First-principles data

Ge3Hf3N8 in R3
functional: vdW-DF2
orientationally averaged effective hole mass (harmonic average): 1.384 m_e

YAl3O6 in C2/m, monoclinic, -1.2% equibiaxial strain in (001)
functional: vdW-DF-cx
remark: doubtful
orientationally averaged effective hole mass (harmonic average): 1.626 m_e

SiSe2 in Ibam, orthorhombic, ε_[001] = -1.2%, uniaxial
functional: r2SCAN+D3(BJ)
orientationally averaged effective hole mass (harmonic average): 1.309 m_e
E_strain: 1.258 meV atom⁻¹
stress along the uniaxial loading direction (positive for tension): -1.102 GPa

rock-salt AgCl in Fm-3m, cubic, +0.8% equibiaxial strain in (111)
functional: WC+SOC
remark: doubtful
orientationally averaged effective hole mass (harmonic average): 0.691 m_e

Pb2SnTiO6 in R3m, rhombohedral
functional: DFT (LDA)
orientationally averaged effective hole mass (harmonic average): 0.701 m_e

CuAlSSe in R3m, rhombohedral
functional: DFT (LDA)
remark: doubtful: the gap is so narrow that the bands may be inverted
orientationally averaged effective hole mass (harmonic average): 0.305 m_e

Ruddlesden-Popper Sr2ZrO4
functional: GLLB-SC
orientationally averaged effective hole mass (harmonic average): 1.995 m_e

InSe, nanosheet
functional: DFT (PBEsol)
orientationally averaged effective hole mass (harmonic average): 3.773 m_e

Li2TaNbO6 in P4/mmm
functional: r2SCAN+rVV10
remark: doubtful
orientationally averaged effective hole mass (harmonic average): 1.661 m_e

PbCdSSe in P3m1, trigonal, +1% strain along the [11-20] axis, no transverse cell relaxation
functional: DFT (PBEsol)
orientationally averaged effective hole mass (harmonic average): 0.478 m_e
E_strain: 0.727 meV atom⁻¹
stress along the uniaxial loading direction (positive for tension): 0.926 GPa

Ge2Si3 in C2/m
functional: DFT (PBE)
orientationally averaged effective hole mass (harmonic average): 0.162 m_e

LaScO3 in C2/m, -0.5% biaxial strain in the (100) plane
functional: DFT (PBEsol)
orientationally averaged effective hole mass (harmonic average): 1.596 m_e
E_strain: 0.553 meV atom⁻¹
average in-plane stress (tensile positive): -1.030 GPa

Mg2ZnO3 in P-3m1, +3% uniaxial strain along [0001], other dimensions held
functional: mBJ
orientationally averaged effective hole mass (harmonic average): 1.374 m_e

double perovskite Sr2MgWO6 in I4/m, tetragonal
functional: DFT (r2SCAN)
remark: doubtful
orientationally averaged effective hole mass (harmonic average): 1.832 m_e

ZrCl4 in P2/c, monoclinic
functional: PBE+D3(BJ)
remark: doubtful
orientationally averaged effective hole mass (harmonic average): 1.868 m_e

InGa2N3 in P3m1, trigonal, +2% equibiaxial strain in (0001)
functional: GLLB-SC
orientationally averaged effective hole mass (harmonic average): 0.538 m_e

GeSnSi4N8 in P1, +1.2% uniaxial strain along [100]
functional: GFN1-xTB (tight binding)
remark: doubtful
orientationally averaged effective hole mass (harmonic average): 3.392 m_e

cubic PbTiO3 in Pm-3m, at 12 GPa
functional: DFT (PBEsol)
orientationally averaged effective hole mass (harmonic average): 0.389 m_e

Ga6AlInP8 in Pm, monoclinic, ε_[010] = -0.8%, uniaxial
functional: DFT (PBE)
orientationally averaged effective hole mass (harmonic average): 0.227 m_e
E_strain: 0.568 meV atom⁻¹
stress along the uniaxial loading direction (positive for tension): -0.988 GPa

CdPbSe2 in R-3m
functional: DFT (PBEsol)
remark: doubtful: the gap is so narrow that the bands may be inverted
orientationally averaged effective hole mass (harmonic average): 0.405 m_e

PbCaTi2O6 in I-42m, tetragonal
functional: WC
remark: doubtful
orientationally averaged effective hole mass (harmonic average): 1.199 m_e

WMo3S8 in Pmm2
functional: DFT (LDA)
orientationally averaged effective hole mass (harmonic average): 0.670 m_e

RuIn3 in P42/mnm
functional: DFT (PBE)
remark: doubtful: the gap is so narrow that the bands may be inverted
orientationally averaged effective hole mass (harmonic average): 0.291 m_e

HfZr3O8 in Pmmm, orthorhombic
functional: optB86b-vdW
remark: doubtful
orientationally averaged effective hole mass (harmonic average): 0.716 m_e

HfGe2SiO8 in C2/m, monoclinic
functional: SCAN
orientationally averaged effective hole mass (harmonic average): 1.571 m_e

MgHgSe2 in Pm, -0.5% biaxial strain in the (001) plane
functional: DFT (LDA)
orientationally averaged effective hole mass (harmonic average): 0.203 m_e

BaPbSn2O6 in Pmm2, orthorhombic
functional: DFT (PBEsol)
remark: doubtful
orientationally averaged effective hole mass (harmonic average): 1.351 m_e

Cs2PtGe2 in P-3m1, trigonal
functional: DFT (PBE)
remark: doubtful: the gap is so narrow that the bands may be inverted
orientationally averaged effective hole mass (harmonic average): 0.317 m_e

ScAuTi2O6 in I-42m, tetragonal
functional: DFT (PBE)
remark: doubtful
orientationally averaged effective hole mass (harmonic average): 1.178 m_e

Zn2SnGeN4 in Pc, +0.75% uniaxial strain along [001]
functional: DFT (PBE)
remark: doubtful: the differences between the cells may be largely numerical noise or rounding
orientationally averaged effective hole mass (harmonic average): 0.273 m_e

beta-Si3N4 in P63/m, hexagonal, +0.75% [11-20]/[1-100] shear strain
functional: PBE+D3
orientationally averaged effective hole mass (harmonic average): 1.006 m_e
E_strain: 0.205 meV atom⁻¹
shear component of the stress tensor: 0.788 GPa

Al4P3As in Amm2, orthorhombic, -1% equibiaxial strain in (001)
functional: GLLB-SC
orientationally averaged effective hole mass (harmonic average): 0.355 m_e